Computed values

TiVN<sub>2</sub> (R-3m)
functional: r2SCAN meta-GGA
enthalpy of formation: -1.59 eV atom⁻¹

nickel germanide (F-43m)
functional: DFT (PBE)
electronic DOS in a window of about ±0.2 eV centered on the Fermi energy: 0.545 states/eV per atom
mean Fermi speed: 7.597 10⁵ m/s
structural energy difference relative to the Pnma form: 578.9 meV atom⁻¹

TaVSe<sub>5</sub> (I4mm), at 2 gigapascals
functional: DFT (PBE)
remark: doubtful
magnetic moment: 0.04 μB/atom

TaW<sub>7</sub> (Cmmm)
functional: r2SCAN meta-GGA
electronic DOS in a window of about ±0.2 eV centered on the Fermi energy: 0.367 states/eV per atom

Hg2CrO4 (I4/mmm)
functional: DFT (PBE)
atomic volume: 13.1 Å3/atom

PbZnS<sub>2</sub> (P6<sub>3</sub>mc), same cell size and shape as PbZnSe<sub>2</sub>
functional: r²SCAN+rVV10
conduction-band effective mass: 0.38 m_0

ZrGe<sub>3</sub>O<sub>8</sub> (C222), -2% biaxial strain parallel to (100)
functional: HSE06@PBE
calculated minimum direct band gap: 4.434 eV

Mo<sub>3</sub>Al<sub>8</sub> (C2/m), -3% [010] uniaxial strain
functional: SevenNet-0 (machine-learned potential)
remark: doubtful: it relaxed to a cell whose proportions differ from the given one's by over 8%
atomic volume: 15.2 Å3/atom